Calculated properties

Q: What does r2SCAN+rVV10 give for a C3≡Si• dangling bond near the SiO2/4H-SiC(1-100) interface (0.3 Å into the 4H-SiC from interface 2, total charge 0, reaction: Si• + H2 → Si-H + H) (remark: one path at one site in one model; a doubtful saddle; no saddle lies above both ends; the same calculation in HSE06 missed its lab check)?
A: The energy barrier from the initial state to the transition state is 0.74 eV.